Calculated properties

An ultrathin sheet of Bi2STe2 [R3m] (1L) was studied in HSE06@PBE (remark: doubtful), where its electron affinity equals 3.86 eV.